DFT results

Sr2NdN2Cl [P-3m1], (01-12) surface | band alignment in G0W0 (on r²SCAN's bands) (remark: 4f levels left out) | IP (G0W0) 3.72 eV | G0W0 electron affinity of the most stable surface 1.48 eV
cubic CsAg(100) [Fm$\bar{3}$m] | band alignment in G0W0 (on r²SCAN's bands) | IP (G0W0) 4.45 eV | G0W0 electron affinity of the most stable surface 2.28 eV